BaMnPb₂ (space group I4/mmm, no. 139) by MACE-MPA-0 (machine-learned potential) -> cell volume per atom 34 Å³ per atom
Ag₃InLi₄S₄ (space group P-43m, no. 215) by GGA-PBE -> lowest zone-center optical phonon frequency (negative if imaginary) 20.19 cm-1, linear birefringence (e-ray index minus o-ray index) 0.000